[DFT (r2SCAN)] Sc2Mn2CSi2 (I4/mmm, tetragonal), neutral V_C, 35-atom cell (remark: doubtful): density of electronic states g(E) within roughly 0.4 eV on either side of the Fermi level = 0.644 states/eV per atom, near-EF spin polarization = 3.69 %, total magnetic moment per cell = 4.969 μ_B, largest local spin magnetic moment μ_spin = 2.458 μ_B
[DFT (r2SCAN)] Y4RhAl (F-43m, cubic), Ag_Rh, 1 in 4: density of electronic states g(E) within roughly 0.4 eV on either side of the Fermi level = 0.847 states/eV per atom
[SCAN] Si4CGe3 (P-4m2, tetragonal): density of electronic states g(E) within roughly 0.4 eV on either side of the Fermi level = 0.066 states/eV per atom
[DFT (r2SCAN)] Be2Hf (P6/mmm, hexagonal): density of electronic states g(E) within roughly 0.4 eV on either side of the Fermi level = 0.510 states/eV per atom
[hybrid DFT (HSE06)] HfMnSi (Pnma, orthorhombic): density of electronic states g(E) within roughly 0.4 eV on either side of the Fermi level = 0.322 states/eV per atom, near-EF spin polarization = -46.78 %, largest local spin magnetic moment μ_spin = 3.353 μ_B
[rev-vdW-DF2] Ir5Sn7 (I4mm, tetragonal): density of electronic states g(E) within roughly 0.4 eV on either side of the Fermi level = 0.393 states/eV per atom
[hybrid DFT (HSE06)] Zr4CN3 (P4/mmm), B substituting for C, 1 in 4: density of electronic states g(E) within roughly 0.4 eV on either side of the Fermi level = 0.248 states/eV per atom
[HSE12s] Rh6SnSb (Fm-3m): density of electronic states g(E) within roughly 0.4 eV on either side of the Fermi level = 0.515 states/eV per atom
[DFT (r2SCAN)] PtPdTe3S, Cu_Pt in a sheet, 1 in 4: density of electronic states g(E) within roughly 0.4 eV on either side of the Fermi level = 0.385 states/eV per atom
[BEEF-vdW] Pd2ZnIn (P4/mmm, tetragonal), Hg_In, 1 in 8: density of electronic states g(E) within roughly 0.4 eV on either side of the Fermi level = 0.376 states/eV per atom
[WC] Y6SiS5 (C2/m), Bi substituting for Y (site 1 of 2), 1 in 18: density of electronic states g(E) within roughly 0.4 eV on either side of the Fermi level = 0.349 states/eV per atom
[TM] Ba4As (R-3m), La substituting for Ba (12-fold site), 1 in 28: density of electronic states g(E) within roughly 0.4 eV on either side of the Fermi level = 1.375 states/eV per atom
[DFT (r2SCAN)] Zr2Al2Si2C5 (R-3m, rhombohedral), neutral V_Al, 33-atom cell: density of electronic states g(E) within roughly 0.4 eV on either side of the Fermi level = 0.225 states/eV per atom
[HSE12] NbMoAg2Al4 (Pmm2, orthorhombic), neutral V_Al (site 4 of 4), 32-atom cell: density of electronic states g(E) within roughly 0.4 eV on either side of the Fermi level = 0.470 states/eV per atom
[hybrid DFT (HSE06)] AlB2-type zirconium diboride, Sb_Zr, 1 in 8: density of electronic states g(E) within roughly 0.4 eV on either side of the Fermi level = 0.139 states/eV per atom
[optB86b-vdW] NiAs-type titanium monoselenide, Sc_Ti, 1 in 18: density of electronic states g(E) within roughly 0.4 eV on either side of the Fermi level = 0.736 states/eV per atom
[r2SCAN+SOC] B8 aluminum phosphide, Ir_Al, 2.78% Ir (remark: doubtful): density of electronic states g(E) within roughly 0.4 eV on either side of the Fermi level = 0.164 states/eV per atom
[DFT (r2SCAN)] TiRhAs (P31m, trigonal), Mg_Ti, 1 in 9: density of electronic states g(E) within roughly 0.4 eV on either side of the Fermi level = 0.696 states/eV per atom
[r2SCAN+SOC] Ni3Cu3Al2 (R3m, rhombohedral), Ag_Cu (next to 4 Al, 1 Cu and 3 Ni), 1 in 12: density of electronic states g(E) within roughly 0.4 eV on either side of the Fermi level = 0.526 states/eV per atom
[DFT-PBEsol] La2Ir4AsP3 (P-4m2, tetragonal): density of electronic states g(E) within roughly 0.4 eV on either side of the Fermi level = 0.466 states/eV per atom
[HISS] ZnIn4Ga5 (P1), Tl substituting for Ga (site 2 of 5), 1 in 15: density of electronic states g(E) within roughly 0.4 eV on either side of the Fermi level = 0.329 states/eV per atom
[DFT (r2SCAN)] ZrPt6Zn5 (Cmmm, orthorhombic): density of electronic states g(E) within roughly 0.4 eV on either side of the Fermi level = 0.240 states/eV per atom
[HSE12] CsCl-type ruthenium monosilicide (Pm-3m, cubic), In_Si, 1 in 16: density of electronic states g(E) within roughly 0.4 eV on either side of the Fermi level = 0.094 states/eV per atom
[optB88-vdW] Mg3Pd4Sb (R-3m), Bi substituting for Sb, 1 in 4: density of electronic states g(E) within roughly 0.4 eV on either side of the Fermi level = 0.327 states/eV per atom
[mBEEF] La2InGa4Al3 (P-4m2): density of electronic states g(E) within roughly 0.4 eV on either side of the Fermi level = 0.433 states/eV per atom
[DFT-PBEsol] Ge9Si2C (P3m1, trigonal): density of electronic states g(E) within roughly 0.4 eV on either side of the Fermi level = 0.118 states/eV per atom
[rVV10] Ta3Re3S11Cl (P1, triclinic), close pair (remark: doubtful: the average over energy may be far from the value at the Fermi level itself, and can even change the other way): density of electronic states g(E) within roughly 0.4 eV on either side of the Fermi level = 0.308 states/eV per atom
[DFT-PBEsol] ZrPdAg (P4/nmm), Nb substituting for Zr, 1 in 8: density of electronic states g(E) within roughly 0.4 eV on either side of the Fermi level = 0.557 states/eV per atom
[hybrid DFT (HSE06)] Ti6PdSn (Pm-3, cubic), neutral Sn_Ti, 32-atom cell: density of electronic states g(E) within roughly 0.4 eV on either side of the Fermi level = 0.656 states/eV per atom
[r2SCAN+rVV10] SrNi4P2 (P42/mnm, tetragonal): density of electronic states g(E) within roughly 0.4 eV on either side of the Fermi level = 0.714 states/eV per atom
[vdW-DF-cx] HfNbTe4 (P-3m1, trigonal), neutral Hf_Nb, 24-atom cell: density of electronic states g(E) within roughly 0.4 eV on either side of the Fermi level = 0.471 states/eV per atom
[HSE12s] bismuth oxytelluride (I4/mmm, tetragonal), Y_Bi, 1 in 10: density of electronic states g(E) within roughly 0.4 eV on either side of the Fermi level = 0.014 states/eV per atom